crystal; system; method; remark; ⁷¹Ga quadrupolar coupling constant C_Q [MHz]
amorphous In-Ga oxide (In:Ga = 2:1); "Ga atom (bonded to 5 O; 3.17 Å from the defect) at interstitial H (charge -1; as H on metal; nearest metals In at 2.0 Å, In at 2.0 Å, Ga at 3.0 Å, Ga at 3.2 Å and In at 3.5 Å)"; HSE06 on r2SCAN geometries; "such values missed their lab check; a learned potential made the glass; usually not the lowest form at this charge; includes a lasting rearrangement of the glass; the sign means little, as η is near 1"; -16.3